{"formula": "surface reaction SiI2CH3_ads → SiICH3_ads + I_ads on Ti5Si3(0001), Si/Ti termination", "xc": "rev-vdW-DF2", "remark": "this method missed its lab check; the program warned about an electronic state; no saddle was found on the path", "maximum energy along the proposed reaction path, relative to the adsorbed reactant [eV]": 0.74}
{"formula": "thermal ALD of Ir on Ir(211) using CpIr(1,3-butadiene) and HCOOH", "case": "doses: 10 Pa for 2 s then 100 Pa for 10 s, with 5 s purges", "xc": "a mean-field microkinetic model on RPBE//rev-vdW-DF2 (worse than guessing on published processes)", "remark": "this model missed its lab check; every site acts as a step edge in the model; the precursor already loosens a ligand as it lands; the model has no sink for the precursor's carbon, so any that stays limits growth; no growth of Ir, with solid C favoured; that may be false, as this functional puts deposition too far uphill", "net areal density of Ir atoms added per cycle at 200 °C [atoms/nm²]": 0.00}
{"formula": "boron nitride", "sg": "F-43m, #216", "case": "C on the B site adjacent to C on the B site (C_B–C_B), charge 0, atom: N with 3 B at 1.48 to 1.49 Å, 2.3 Å from the defect", "xc": "PBEsol ΔSCF on r2SCAN geometries", "remark": "such values missed their lab check", "EB(N 1s) − EB(N 1s, perfect crystal) [eV]": -2.06}
{"formula": "antiferrodistortive strontium titanium oxide", "case": "Pt on the Ti site (Pt_Ti), charge -1, spin 1/2, about C1 symmetry, nucleus: Ti with 6 O at 1.81 to 2.06 Å, 3.94 Å from the atom with the most spin", "xc": "DD-PBE0 on HSE06 geometries", "remark": "some of the distortion may be the host's own", "spin-up minus spin-down electron count in the atom's Voronoi cell [electrons]": 0.053}